DFT results

We ran optB88-vdW//rev-vdW-DF2 on the reaction SiN* → N* + Si* on Si-terminated MnP-type RhSi(011) (axes b < a < c) (remark: the same calculation in rev-vdW-DF2 missed its lab check) and found that its activation barrier from the adsorbed reactant is 1.26 eV.

When the second transition state in the aqueous cleavage of the Si-O bond of Si(OH)3-OSn(OH)3 (a cluster model of a silicate of Sn) by HF2⁻ (3 further explicit waters, etchant at 1 mol/L, associative path; at this point: H transfer) is calculated with ωB97M-V/SMD//B3LYP-D4, the Si-O Wiberg bond order (bond to the leaving group) is 0.76, the intrinsic atomic orbital charge on the central Si is 1.89 e and the intrinsic atomic orbital charge on the leaving O is -1.05 e.

We ran LDA on wurtzite ZnO with Mg on 25% of the cation sites, with the dopants filling whole columns along c (stress-free, Zn36Mg12O48 cell, uniform polarization reversal through the layered hexagonal structure) (remark: the same calculation in r2SCAN+rVV10 missed its lab check; real films switch at far lower fields) and found that its intrinsic coercive field from the path's steepest slope (forward) is 16.2 MV/cm and its intrinsic coercive field from the path's steepest slope (backward) is 16.0 MV/cm.

When a free-standing 1.37 nm thick (100) film of ZrN in Fm-3m (6 atomic layers, 300 K, current along [001]) is calculated with r²SCAN (remark: not checked against measurements), the ballistic conductance per width (Fermi level shifted by -0.2 eV) is 15.3 G₀/nm, the ballistic conductance per width (Fermi level shifted by -0.1 eV) is 15.0 G₀/nm, the ballistic conductance per width (Fermi level shifted by +0.1 eV) is 15.2 G₀/nm and the ballistic conductance per width (Fermi level shifted by +0.2 eV) is 16.0 G₀/nm.

We ran detailed balance with unit sticking on optB88-vdW//rev-vdW-DF2 on Al(acac)Cl2 adsorbed on Al/Rh-terminated RhAl(110) (acac: acetylacetonate) (remark: the same calculation in rev-vdW-DF2 missed its lab check on binding energies) and found that its log10 of the desorption rate constant in s⁻¹ (200 °C) is 3.1, its log10 of the desorption rate constant in s⁻¹ (300 °C) is 6.1 and its log10 of the desorption rate constant in s⁻¹ (400 °C) is 8.2.

We ran LC-ωPBE-D3(BJ)/SMD//B3LYP-D4 with no outer waters on the aqueous conversion of [In(C2H3N)(H2O)5]³⁺ (octahedral, singlet, ligand bound by 1 N) to [In(C2H3N)(H2O)6]³⁺ (pentagonal bipyramidal, singlet, ligand bound by 1 N) (balanced by liquid water; ligand, in any protonation state: acetonitrile) (remark: not checked against measurements) and found that its standard Gibbs energy change at 25 °C is 27.2 kJ/mol.

We ran r2SCAN+rVV10//rev-vdW-DF2 on CH2CHCCH adsorbed on Mo/N-terminated β-Mo2N(001) (remark: the same calculation in rev-vdW-DF2 missed its lab check on binding energies; the program warned about an electronic state) and found that its harmonic free energy of adsorption at 10 Pa (200 °C) is -2.55 eV, its harmonic free energy of adsorption at 10 Pa (300 °C) is -2.24 eV and its harmonic free energy of adsorption at 10 Pa (400 °C) is -1.94 eV.

We ran ωB97X-D3(BJ) on the product complex of the gas-phase ligand exchange SiF4 + Zn(C2H5)2 → SiF3CH2CH3 + Zn(C2H5)F (singlet) and found that its Zn-F distance (bond that the reaction forms) is 1.78 Å and its Zn-F Mayer bond order (bond that the reaction forms) is 0.70.

We ran r2SCAN+rVV10 on the reaction Si-N + H2 → Si-H + H-N of one molecule with one Si-N bond in Si-rich a-SiN:H with 13 at.% H (Si52N56H16 model) (at one 1.79 Å bond picked for a low product, with the attacked Si bonded to 3 N and 1 Si, and the leaving N to 3 Si at angles of 111° and 128° to the bond, at the transition state) (remark: the glass is a bond-switching model) and found that its imaginary wavenumber with the rest of the glass held still is 1216 cm-1, its distance from the attacked Si to the leaving N is 1.98 Å, its distance from the attacked Si to the molecule's attacking H is 1.85 Å, its distance from the molecule's attacking H to the transferred H is 1.11 Å and its distance from the leaving N to the transferred H is 1.21 Å.

We ran rev-vdW-DF2 on CH3OH* + Cl* → CH3O* + HCl* on Ni(111) (remark: not checked against measurements) and found that its reaction energy (each species adsorbed separately) is 1.10 eV.

We ran HSE on magnesium- and hafnium-codoped wurtzite GaN, with 16.7% and 16.7% of cation sites occupied, respectively (stress-free, one quasi-random Ga32Mg8Hf8N48 cell) (remark: not checked against measurements) and found that its static permittivity perpendicular to c (at fixed strain) is 9.91 and its static permittivity along c (at fixed strain) is 12.19.

When an ordered monolayer of the phosphonic acid C11H25O3P (R-PO(OH)2 → RPO3H* + H*, R = undecyl, H* on a surface anion) on bare anatase TiO2(101) is calculated with r2SCAN+rVV10 on rev-vdW-DF2 geometries (remark: not checked against measurements; a small difference, which magnifies errors), the reaction energy per added molecule (on going from 2.58 to 3.45 per nm², negative if favourable) is -2.8 eV.

We ran GGA-PBEsol on a single Rh adatom at a B-type step on Rh(111) with Zn in every other edge site (remark: the adatom is metastable, as it's lower once it enters or rearranges the surface; the added element's arrangement is assumed) and found that its energy at the step's foot relative to the terrace is -0.934 eV.

When Mg incorporated on the Co sublattice (Mg_Co) in CoSi in P213 is calculated with r²SCAN (remark: not checked against measurements; may not be converged with the cell's size), the formation energy relative to that of Mg's most stable site (extreme Co-rich limit, where a native defect costs no energy) is 2.85 eV, the formation energy relative to that of Mg's most stable site (extreme Si-rich limit, where a native defect costs no energy) is 0.00 eV and the formation energy relative to that of Mg's most stable site (chemical potentials midway between their two extremes) is 1.18 eV.

When the gas-phase dissociative electron attachment e⁻ + MoOCl(NMe2) → MoCl(NMe2)⁻ + O is calculated with ωB97M-V//ωB97X-D3(BJ) (remark: not checked against measurements; a ground state's spin is unsure), the thermochemical threshold energy at 0 K is 5.37 eV.

We ran harmonic transition-state theory on rev-vdW-DF2 on CH3C(CH2)O* + O* → CH3C(CH)O* + OH* on Mo(110) (remark: this method missed its lab check on barriers) and found that its log10 of the forward rate constant in s⁻¹ (200 °C, per site at unit coverages) is -0.3, its log10 of the forward rate constant in s⁻¹ (300 °C, per site at unit coverages) is 2.0, its log10 of the forward rate constant in s⁻¹ (400 °C, per site at unit coverages) is 3.7 and its log10 of the backward rate constant in s⁻¹ (300 °C, per site at unit coverages) is 7.6.